Computed values

## ordered In0.5Al0.5Sb (P-4m2)
PBE results
Debye characteristic temperature from elastic data: 228.4 K

## Pb2ZrNbO6 (P4mm)
SevenNet-0 (machine-learned potential) results
remark: without LO-TO splitting
highest Γ-point phonon frequency: 571 cm-1

## Pb3SnO (Pm-3m)
PBEsol results
remark: doubtful
electronic DOS in a window of about ±0.2 eV centered on the Fermi energy: 0.208 states/eV per atom

## Li4Cu2Fe2O7 (C2/c)
PBE+U results
a-axis length: 10.16 angstrom
cell length b: 5.890 angstrom
c lattice constant: 9.929 angstrom
conventional-cell β: 101.0 deg

## ordered NaTa0.5Nb0.5O3 (P4/m), (001) plane strained biaxially by +2%
PBE results
strain along the (001) plane normal: -0.513 %

## SnCd2Te3 (I4/mmm), using the SnGe2Te3 cell parameters
PBE results
average nearest-neighbor distance ⟨dNN⟩: 3.043 angstrom
average distance from the Cd site to its 6 nearest neighbors: 3.068 angstrom

## PbCaHf2O6 (P4/mmm)
HSE06 results
theoretical energy band gap: 4.27 eV

## PbSnPSb (R3m)
AM05+SOC results
remark: doubtful: it includes the strain energy of another functional's geometry
formation enthalpy: 0.25 eV per atom